First-principles data

HfTaSe4 in P3m1 by DFT-r2SCAN => density 7.41 g/cm³, energy above competing phases 49 meV/atom, cohesive energy 5.28 eV/atom, states at Fermi level 0.26 per eV per atom
NaTi(HPO4)(PO4) in Pc by r2SCAN+U => density 2.98 g/cm³
Ni4O(PO4)2 in P21/c by r2SCAN+U => density 4.67 g/cm³, energy above competing phases 38 meV/atom
Nb3Fe8Al in P3m1 by DFT-r2SCAN => density 7.79 g/cm³, energy above competing phases 42 meV/atom, cohesive energy 5.09 eV/atom, states at Fermi level 0.76 per eV per atom
In2SbTe in P4/mmm by DFT-r2SCAN => density 6.85 g/cm³, energy above competing phases 115 meV/atom, cohesive energy 2.65 eV/atom, states at Fermi level 0.32 per eV per atom
Y2ThPd in Pnma by DFT-r2SCAN => density 7.47 g/cm³, energy above competing phases 56 meV/atom, cohesive energy 4.99 eV/atom, states at Fermi level 1.21 per eV per atom
LiZnGaSe3 in Cm by r2SCAN+rVV10 => density 4.62 g/cm³, energy above competing phases 17 meV/atom, cohesive energy 3.36 eV/atom
Mg2Ti5C3 in R-3m by DFT-r2SCAN => density 3.73 g/cm³, energy above competing phases 32 meV/atom, cohesive energy 5.61 eV/atom, states at Fermi level 0.48 per eV per atom
HgIn2O4 in Fd-3m by DFT-r2SCAN => density 8.22 g/cm³, energy above competing phases 23 meV/atom, cohesive energy 3.79 eV/atom
Mn2VO5 in Pnma by DFT-r2SCAN => density 4.14 g/cm³, energy above competing phases 33 meV/atom, cohesive energy 5.45 eV/atom
CuZn2AlTe4 in I-42m by DFT-r2SCAN => density 5.43 g/cm³, energy above competing phases 0 meV/atom, cohesive energy 2.93 eV/atom
ScCuSi in Pnma by DFT-r2SCAN => density 4.87 g/cm³, energy above competing phases -42 meV/atom, cohesive energy 4.89 eV/atom, states at Fermi level 0.30 per eV per atom; vs experiment: density 4.81 g/cm³ (TiNiSi type, X-ray density, X-ray diffraction)
Sc8C3OS4 in R-3m by DFT-r2SCAN => density 3.76 g/cm³, energy above competing phases 19 meV/atom, cohesive energy 6.21 eV/atom, states at Fermi level 0.24 per eV per atom
CuCd2InSe4 in I-42m by DFT-r2SCAN => density 5.60 g/cm³, energy above competing phases 9 meV/atom, cohesive energy 2.97 eV/atom
paraelectric strontium bismuth tantalum oxide in I4/mmm by DFT-r2SCAN => density 8.93 g/cm³, energy above competing phases 21 meV/atom, cohesive energy 6.00 eV/atom; vs experiment: SrBi2Ta2O9 (Cmc21): density 8.801 g/cm³ (from XRD lattice parameters)
AgZn2InS4 in I-4 by DFT-r2SCAN => density 4.58 g/cm³, energy above competing phases 13 meV/atom, cohesive energy 3.26 eV/atom